First-principles data

FeCo2Ni [I-4m2, no. 119], -0.8% biaxial strain parallel to (001) by DFT (LDA) → atomic volume 10.1 A^3/atom
RuAl3 [P63/mmc, no. 194], -1% biaxial strain parallel to (11-20) by DFT (LDA) → density of electronic states g(E) within roughly 0.2 eV on either side of the Fermi level 0.267 states/eV per atom
CoNiAl3 [Imm2, no. 44], +1% biaxial strain parallel to (100) by DFT-r2SCAN → longest center-to-vertex distance in the Co coordination polyhedron 2.445 Å, out-of-plane strain ε⊥ for the (100) orientation -0.674 %
Ge3TeSSe4 [P3m1, no. 156], lattice fixed to that of Pt3TeSSe4 by DFT-r2SCAN → R(589 nm) 61.91 %, optical constant n at 589 nm 2.674, 589 nm extinction coefficient 3.819, optical constant n at 193 nm 1.075, 193 nm extinction coefficient 2.295
HfNi4Hg [F-43m] by DFT-HSE06 → atomic volume 13.2 A^3/atom
Ti5TaSb2 [P-4m2, no. 115], +1% uniaxial deformation along [001] by DFT-r2SCAN → strain energy per atom 1.029 meV per atom, uniaxial stress σ (positive in tension) 1.814 GPa
Cs2CdPbO4 [P-1, no. 2] by TASK → theoretical VBM–CBM gap 1.88 eV
Na3Sr3Sb2Bi [P-62m, no. 189] by DFT (LDA) → harmonic average of the effective mass of holes over crystal directions 0.218 m_0
Pb2Sn2SeS3 [I4/mmm, no. 139] by HSEsol → theoretical VBM–CBM gap 0.00 eV
Cd2Mn2SSe3 [P1, no. 1], +2.4% uniaxial deformation along [001] by DFT-PBEsol → electron band mass 0.20 m_0
Mg5HgSTe5 [Pmm2, no. 25] by DFT-HSE06 → theoretical VBM–CBM gap 2.13 eV
Zr2WRu3Si3 [Amm2, no. 38], -3% biaxial strain parallel to (001) by MACE-MPA-0 (machine-learned potential) → strain energy per atom 29.30 meV per atom, mean in-plane stress (negative in compression) -10.98 GPa
Hf3SnSe7Te [P3m1, no. 156], +0.8% biaxial strain parallel to (0001) by r2SCAN+rVV10 → strain energy per atom 1.361 meV per atom, mean in-plane stress (negative in compression) 1.024 GPa
Mg4ZnHgAs4 [P3m1, no. 156], -3% uniaxial deformation along [0001] by TASK → median optical transition energy E_med 4.602 eV
wurtzite zinc selenide [P63mc, no. 186], -1.5% uniaxial deformation along [1-100] by optB88-vdW → electron band mass 0.09 m_0 [experiment: unstrained ZnSe (zincblende, F-43m): electron mass 0.14 m_e (300 K)]
InSb4Te7 [P-3m1, no. 164] by r2SCAN+rVV10 → cell length a 4.295 Å, c-axis lattice parameter 24.24 Å, ρ 6.410 g/cm^3, nearest-neighbor distance averaged over all atoms 3.040 Å